CrMn2GaN (P4/mmm), 33% unlike-species pairs, P4/mmm ordering | DFT (LDA) | average DOS within approximately ±0.4 eV of the Fermi level 0.966 states/eV per atom | DOS spin polarization near EF 4.22 % | largest local spin magnetic moment μ_spin 1.017 μB | energy relative to the Pmm2 ordering 0.108 meV per atom
CuInSnO4 (Pmc21), at 5 GPa | DFT-r2SCAN | average DOS within approximately ±0.4 eV of the Fermi level 0.174 states/eV per atom
Pd6Ge2Si (P-62m), 42% unlike-species pairs, P-62m ordering | DFT-PBE | average DOS within approximately ±0.4 eV of the Fermi level 0.234 states/eV per atom | energy difference ΔE with respect to the P-62m arrangement having 50% dissimilar-atom pairs 30.65 meV per atom
antimony (Sb) (R-3m) | vdW-DF (remark: doubtful) | average DOS within approximately ±0.4 eV of the Fermi level 0.476 states/eV per atom | structural energy difference relative to the R-3m form 4.97 meV per atom
MgTi4O8 (R-3m), under biaxial strain of -0.8% in the (0001) plane | GFN1-xTB (tight binding) | average DOS within approximately ±0.4 eV of the Fermi level 0.725 states/eV per atom
CaZnFe4O8 (R3m), -4.5% uniaxial strain along [1-100] | DFT-PBE (remark: doubtful: the cells may differ in a second way, such as a distortion that only some of them made, so their differences needn't come from the stated change) | average DOS within approximately ±0.4 eV of the Fermi level 0.462 states/eV per atom | DOS spin polarization near EF -26.57 % | largest local spin magnetic moment μ_spin 3.641 μB | E_strain 8.424 meV per atom | uniaxial stress (tension positive) -5.716 GPa
TaVN2 (P-6) | DFT-PBE | average DOS within approximately ±0.4 eV of the Fermi level 0.246 states/eV per atom
TaW3Se4Te4 (P3m1) | r²SCAN+rVV10 | average DOS within approximately ±0.4 eV of the Fermi level 0.205 states/eV per atom